DFT results

compound & space group & case & theory & remark & result \\
\hline
In$_{2}$SnSe & I$\bar{4}$2d & - & TASK & - & calculated E$_{g}$ (direct) 0.155 eV \\
Co$_{3}$PdNi$_{3}$ & R3 & neutral palladium on the cobalt site, 28-atom cell & r2SCAN meta-GGA & - & average nearest-neighbor outward relaxation at the defect site 0.047 Å; maximum host-atom displacement 0.079 Å \\
NbRu$_{3}$Ge$_{2}$ & P4/mmm & neutral missing germanium atom, 24-atom cell & r2SCAN meta-GGA & - & near-Fermi-level density of states (DOS, window half-width ≈ 0.4 eV) 0.567 states/eV per atom \\
Fe4CoPt3 & I4/mmm & (100) surface, 9.4 Å film & HSE06 hybrid DFT & doubtful: the cells may be in different spin or electronic states, so their differences needn't come from the stated change & near-Fermi-level density of states (DOS, window half-width ≈ 0.2 eV) 0.289 states/eV per atom; DOS spin polarization near E$_{F}$ -30.67 %; maximum spin magnetic moment on a single atom 3.555 μB \\
Ti$_{3}$TaMn$_{2}$ & P4/mmm & - & r2SCAN meta-GGA & - & enthalpy of formation 0.0 eV per atom \\
LaIr$_{2}$In$_{2}$ & I4/mmm & (1 0 0) surface plane, 8.6 Å film & r2SCAN meta-GGA & - & electron work function 4.0 eV \\
LuCu2Si2 & I4/mmm & (100) surface, 3.9 Å film & r2SCAN+SOC & - & electron work function 4.2 eV \\
TlCrC$_{2}$O$_{6}$ & R$\bar{3}$ & - & MGGAC & - & maximum spin magnetic moment on a single atom 2.867 μB \\
Pd$_{8}$AgZn$_{2}$ & C2/m & (1 0 0) surface plane, 13.1 Å film & optPBE-vdW & - & electron work function 4.9 eV \\
V$_{10}$Mn & C2/m & (1 0 0) surface plane, 13.7 Å film & SevenNet-l3i5 (machine-learned potential) & - & E$_{surf}$ 3.0 J/m² \\
RbSbTe$_{2}$ & R3m & (11$\bar{2}$0) surface plane, 6.7 Å film & DFT (PBEsol) & - & electron affinity (EA) 3.3 eV \\
Sr$_{2}$Ca$_{2}$MgCdP$_{4}$ & Cm & - & DFT (PBEsol) & - & enthalpy of formation -1.0 eV per atom \\
MgCdZn$_{8}$Te$_{10}$ & P1 & neutral missing zinc atom (site 2 of 8), 40-atom cell & HSE06 hybrid DFT & doubtful: the moment doesn't fit the electron count, so bands are partly filled on this k-mesh & calculated largest eigenvalue gap in the neighborhood of the Fermi level 1.711 eV; calculated gap between the highest occupied and lowest unoccupied levels 0.000 eV; net magnetic moment of the simulation cell (spin only) 1 μB; maximum spin magnetic moment on a single atom 0.216 μB \\
Hf$_{2}$Zn$_{2}$Ga & Cmmm & (1 0 0) surface plane, 10.5 Å film & SCAN+rVV10 & - & near-Fermi-level density of states (DOS, window half-width ≈ 0.2 eV) 0.754 states/eV per atom \\
Tl$_{2}$CdGeSe$_{4}$ & I$\bar{4}$2m & (0 0 1) surface plane, 16.7 Å film & HSE06 hybrid DFT & - & valence band maximum below the vacuum level 5.6 eV \\
Mo$_{6}$PtNi & P4/mmm & - & HSE03 & - & near-Fermi-level density of states (DOS, window half-width ≈ 0.4 eV) 0.718 states/eV per atom \\